Simulation summary

Calculations on the initial uptake of tricarbonyl(trimethylenemethane)ruthenium after the inhibitor 3-hexyne (100 Pa; a full layer wherever it stays) on clean Mo(110) compared with amorphous SiO₂ with an OH density of 4.1 nm⁻² (p_precursor = 10 Pa) with transition-state theory on r2SCAN+rVV10 (no better than guessing on published processes) (remark: this method missed its lab check on sticking probabilities; first steps on ideal surfaces, not a film's selectivity; one patch of a glass that a learned potential made; the reference surface relaxed to a lower form; the slab has a lower form; this approach missed its lab check on selectivity; uptake on Mo(110) is rough) yield a log10 of the uptake rate ratio of Mo(110) to SiO₂ at 150 °C of -14.1.